formula; space group; system; method; remark; result
In7Te; Fm-3m; +0.8% uniaxial strain along [111]; r²SCAN; doubtful: the k-mesh, or the interpolation on it, may be too coarse; "DOS near E_F (about ±0.2 eV) 0.349 states/eV per atom; E_strain 0.259 meV atom⁻¹; σ (uniaxial, tension positive) 0.403 GPa"
InCl₃; -; sheet, on the lattice of InBr3; HSEsol; -; ionisation energy 9.23 eV
VBSe; R-3m; -; MS-B86bl; doubtful: it includes the strain energy of another functional's geometry; formation energy per atom -0.72 eV/atom
tetragonal YSc₄Ru₅; P4/mmm, No. 123; -; GGA-PBEsol; -; formation energy per atom -0.42 eV/atom
tetragonal Cs₄RbAuO₂S; P4/mmm, No. 123; -; AM05; -; formation energy per atom -1.12 eV/atom
Mn2ZnGa; I4/mmm; -; HSE06; -; "DOS near E_F (about ±0.4 eV) 0.409 states/eV per atom; highest spin magnetic moment among all atomic sites 3.619 Bohr magnetons"
monoclinic Mg₄AuCu₂Al; C2/m, No. 12; +2.25% shear strain between [100] and [010]; r²SCAN; -; DOS near E_F (about ±0.2 eV) 0.265 states/eV per atom
trigonal Ga₂B₄As₃Sb₃; P3m1, No. 156; -; GGA-PBEsol; -; "G_Hill 67.02 GPa; Young's modulus (Voigt–Reuss–Hill average) 162.3 GPa; C11 189.1 GPa; C12 46.28 GPa; C13 38.29 GPa"